Calculated properties

[rev-vdW-DF2 on r²SCAN+rVV10 geometries] one N2 molecule on free-standing monolayer h-BN with a 16-atom hole (four rings, fused as in pyrene) whose 10 rim atoms each carry one H, the relaxed defect's two sides differ, and one is called the upper (remark: r2SCAN+rVV10 missed its lab check on the few such cases measured): upper-side physisorption binding energy, negative if binding is favourable = -0.135 eV
[RPBE on rescaled rev-vdW-DF2 geometries] atomic F on the stepped Rh(211) surface, 1.4 F atoms/nm², most stable site (remark: the same calculation in rev-vdW-DF2 missed its lab check on pure metals): ΔE_ads(F) referenced to HF(g) − ½ H2(g), exothermic negative = -0.28 eV